[PBEsol on HSE06 geometries] Si2N2O (space group Cmc21), F on O's site next to a vacancy of N, charge -1, spin 1/2, about C1 symmetry, nucleus: Si with 1 O at 1.63 Å and 3 N at 1.72 to 1.73 Å, 2.99 Å from the atom with the most spin (remark: the isotropic part lacks core polarization): A_iso(²⁹Si) = -34.6 MHz, ²⁹Si anisotropic HFCC A_aniso (A∥ = A_iso + 2A_aniso) = -1.93 MHz
[PBEsol on HSE06 geometries] diamond cubic Si (space group Fd-3m), Sn on Si's site next to interstitial H, charge 0, spin 1/2, about C3v symmetry, nucleus: Si with 4 Si at 2.34 to 2.37 Å and 1 H at 2.49 Å, 5.85 Å from the atom with the most spin, mean of 3 alike (remark: this charge is never the stable one; sensitive to the k-mesh; the isotropic part lacks core polarization): A_iso(²⁹Si) = -1.71 MHz, ²⁹Si anisotropic HFCC A_aniso (A∥ = A_iso + 2A_aniso) = -3.18 MHz